sudovikovite (PtSe2), +1.5% equibiaxial strain in (0001); r²SCAN+D3(BJ); strain normal to the (0001) plane: -3.439 %
Sn3InN (space group Pm-3m); r2SCAN meta-GGA; density: 7.226 g/cm³; mean distance to the nearest neighbour: 2.605 Å; lattice constant a: 4.812 Å; mean distance from the Sn site to its 2 nearest neighbours: 2.406 Å
pyrochlore Bi2Sn2O7, +2% equibiaxial strain in (110); HSE06 hybrid DFT; calculated smallest direct gap: 4.129 eV; energy relative to the unstrained cell: 9.500 meV/atom; mean in-plane stress, positive in tension: 5.698 GPa
WO3 (space group P6322); HSE06 hybrid DFT; onset of strong absorption (10 per μm): 3.051 eV; reflectance at 589 nm: 24.05 %; refractive index at 589 nm: 2.925; extinction coefficient at 589 nm: 0.000; refractive index at 193 nm: 1.112; extinction coefficient at 193 nm: 1.842 [experiment: WO3 (P21/c): refractive index 2.5 (single crystal, 298 K, mean of principal indices, modified Chaulnes method)]
WSTe (space group P2/m); DFT (PBEsol) (remark: doubtful: it includes the strain energy of another functional's geometry); energy of formation: -0.27 eV per atom
TaNi6Cd (space group P4/mmm), -3% equibiaxial strain in (001); DFT-LDA; volume: 11.4 Å³ per atom
NaICl2 (space group P63/mmc); SOGGA11; hole mass (harmonic mean over directions): 2.550 m_e; shear modulus (Hill average): 4.49 GPa; Young's modulus (Hill average): 12.16 GPa; elastic constant C11: 18.35 GPa; elastic constant C12: 8.43 GPa
Ge2Bi2Se5, sheet, -0.5% biaxial strain in its plane; r2SCAN meta-GGA; ionization potential: 5.59 eV
CaRuFeP2 (space group I-4m2), fixed SrRuFeP2 cell; DFT-LDA; calculated band gap: 0.00 eV
CaIrInSn (space group Cmc21), pressurized to 2 GPa; DFT-LDA; volume: 20.8 Å³ per atom
Cs2MoI3Br3 (space group P-3m1), -2% equibiaxial strain in (0001); DFT (PBEsol); density of states within about 0.4 eV of the Fermi level: 0.424 states/eV per atom; spin polarisation near the Fermi level: 87.27 %; largest spin moment on one atom: 1.688 μB; energy relative to the unstrained cell: 3.586 meV/atom; mean in-plane stress, positive in tension: -0.806 GPa
Rb2HgSe2 (space group C2/m); r²SCAN0; calculated band gap: 3.25 eV
Co2Ni2CuAl5 (space group P2/m); DFT-LDA; density of states within about 0.2 eV of the Fermi level: 0.486 states/eV per atom
Mn3Fe3Pt2Ni2 (space group P4mm), pressurized to 1.5 GPa; HSE03; net moment: 2.28 μB per atom
GaBAs2 (space group P-4m2); MACE-MPA-0 (machine-learned potential); elastic constant C44: 48.19 GPa; Poisson's ratio (Hill average): 0.285; Vickers hardness (empirical estimate): 6.048 GPa; longitudinal speed of sound in a polycrystal: 5.078 km/s; transverse speed of sound in a polycrystal: 2.786 km/s; elastic Debye temperature: 349.4 K
ScZr4TiPb4 (space group P4/m); PET-OMat-S (machine-learned potential) (remark: without LO-TO splitting); top optical phonon: 229 cm⁻¹
In5Ga3Se7S (space group P3m1), +2.4% equibiaxial strain in (0001); HSE06+D3; lattice constant a: 3.991 Å; lattice constant c: 33.30 Å; density: 4.944 g/cm³; mean distance to the nearest neighbour: 2.580 Å; shortest distance from Se to its first shell of neighbours: 2.529 Å; longest distance from Se to its first shell of neighbours: 2.631 Å
CaPtGa6 (space group P4/mmm), +1% equibiaxial strain in (001); OFR2; density of states within about 0.2 eV of the Fermi level: 0.275 states/eV per atom
Mn2FePtPd2 (space group P4mm), -1.5% uniaxial strain along [110]; r2SCAN meta-GGA (remark: not the ground state); net moment: 2.11 μB per atom
Pb3HgS4 (space group P-43m); optB88-vdW; lowest optical phonon at the zone centre (negative if imaginary): -26.11 cm⁻¹
Pb4Ge3Sn (space group Cmm2); r2SCAN meta-GGA; lattice constant a: 8.684 Å; lattice constant b: 9.188 Å; lattice constant c: 6.713 Å; density: 7.226 g/cm³; mean distance to the nearest neighbour: 2.672 Å; shortest distance from Sn to its first shell of neighbours: 2.692 Å
Pt3CuGe6 (space group R-3m); r2SCAN meta-GGA; density of states within about 0.2 eV of the Fermi level: 0.311 states/eV per atom
C12H24MnN6O2S4 (space group P21/c); r²SCAN+D3(BJ); lowest optical phonon at the zone centre (negative if imaginary): 40.66 cm⁻¹
Mg4Sn3GeAs8 (space group P1), +1% uniaxial strain parallel to [001]; HSE06 hybrid DFT; calculated band gap: 1.36 eV